Simulation summary

* Hf₄Sb₂AsP(112̄0) slab (P3̄m1, no. 164), 7.6 Å film: HISS work function φ 4.18 eV
* Sc8Se3S4 (C2/m), neutral Sc vacancy (next to 3 S and 2 Se), 30-atom cell: r²SCAN DOS near E_F (about ±0.4 eV) 0.483 states/eV per atom
* InSn₃Se₄ (P4/mmm, no. 123), neutral Se-site vacancy (V_{Se}) (next to 4 In and 2 Sn), 32-atom cell, from the pure elements: PET-OMat-S (machine-learned potential) formation enthalpy 1.24 eV
* HfSi, (001) surface slab, about 8 Å thick: r²SCAN work function φ 4.08 eV
* In₄Ga₄As₃Sb₅ (P1, no. 1), Se substitutional on As (Se_{As}) (site 2 of 2), 1 in 6: PET-OMat-S+D3(BJ) (machine-learned potential) substitutional energy -0.33 eV
* KTlO₂ (R3̄m, no. 166), Cd substitutional on Tl (Cd_{Tl}), 1 in 13: r2SCAN+D4 total spin magnetic moment of the cell 1 μB, largest on-site spin moment 0.131 μB
* V₃W₃Ge₂ (R32, no. 155): PET-OMat-S (machine-learned potential) lowest zone-center optical phonon frequency (negative if imaginary) 112.3 cm⁻¹
* tetragonal SrCuO₂, Ba substitutional on Sr (Ba_{Sr}), 1 in 8: GGA-PBEsol DOS near E_F (about ±0.4 eV) 0.220 states/eV per atom